Calculated properties

vdW-DF2 gives CoFe2Pd9 (P4/mmm) an average DOS within approximately ±0.4 eV of the Fermi level of 1.139 states/eV per atom, a spin polarization near the Fermi level of -53.20 % and a largest local spin magnetic moment μ_spin of 3.126 μB. HSE06 hybrid DFT predicts that the point defect v_Zn[0] (site 1 of 2) in Co2HfIr2TiZn2 (P-4m2) (32-atom supercell) (remark: doubtful: the average over energy may be far from the value at the Fermi level itself, and can even change the other way) has an average DOS within approximately ±0.4 eV of the Fermi level of 0.251 states/eV per atom. r2SCAN meta-GGA gives B2FeRh5Sc2 (P4/mbm) an average DOS within approximately ±0.4 eV of the Fermi level of 0.337 states/eV per atom, a spin polarization near the Fermi level of -11.67 % and a largest local spin magnetic moment μ_spin of 3.485 μB. DFT (PBEsol) gives the point defect W_Mo in CrMn3Mo2 (R-3m) (1 in every 8 substituted) an average DOS within approximately ±0.4 eV of the Fermi level of 1.327 states/eV per atom, a net magnetic moment of the simulation cell (spin only) of 0.001 μB and a largest local spin magnetic moment μ_spin of 0.000 μB. DFT (PBEsol) predicts that Co2Cu6Ni5Pt3 (P1) has an average DOS within approximately ±0.4 eV of the Fermi level of 1.062 states/eV per atom, a spin polarization near the Fermi level of -44.96 %, a largest local spin magnetic moment μ_spin of 1.704 μB and an alloy formation enthalpy from the Cm parent compounds CoNi4Cu3 and CoPt4Cu3 of -17.30 meV/atom. DFT (PBEsol) predicts that Cu2Ga4NiSr (R-3m) has an average DOS within approximately ±0.4 eV of the Fermi level of 0.367 states/eV per atom. r2SCAN meta-GGA predicts that Mg14SbSi (P-6m2) has an average DOS within approximately ±0.4 eV of the Fermi level of 0.336 states/eV per atom. r²SCAN+SOC gives the point defect Ti_V in CrV3Zr2 (R-3m) (1 in every 12 substituted) an average DOS within approximately ±0.4 eV of the Fermi level of 1.334 states/eV per atom. DFT (PBEsol) predicts that the point defect C_N in NZr4 (Pm-3m) (1 in every 8 substituted) has an average DOS within approximately ±0.4 eV of the Fermi level of 0.857 states/eV per atom. r2SCAN meta-GGA predicts that ScFe2CP (Cmcm) has an average DOS within approximately ±0.4 eV of the Fermi level of 0.529 states/eV per atom. DFT (PBEsol) gives the point defect v_Pt[0] (site 1 of 3) in Ga3Pt4SbSr2 (P-4m2) (30-atom supercell) an average DOS within approximately ±0.4 eV of the Fermi level of 0.404 states/eV per atom. DFT (PBEsol) predicts that the point defect S_P (3-fold site) in NiPRh (P31m) (1 in every 9 substituted) has an average DOS within approximately ±0.4 eV of the Fermi level of 0.430 states/eV per atom. GAM gives CoRu5Ta4 (C2/m) an average DOS within approximately ±0.4 eV of the Fermi level of 0.588 states/eV per atom. r²SCAN+SOC gives Sn substituting for Si (5-fold site) in SrPdSi3 (I4mm) (1 in 27) an average DOS within approximately ±0.4 eV of the Fermi level of 0.316 states/eV per atom. DFT (PBEsol) predicts that the point defect Cu_Pd (12-fold site) in La3Pd5Si (C2/m) (1 in every 20 substituted) has an average DOS within approximately ±0.4 eV of the Fermi level of 0.524 states/eV per atom. rev-vdW-DF2 predicts that Ni3P4RuY2 (P-4m2) has an average DOS within approximately ±0.4 eV of the Fermi level of 0.450 states/eV per atom.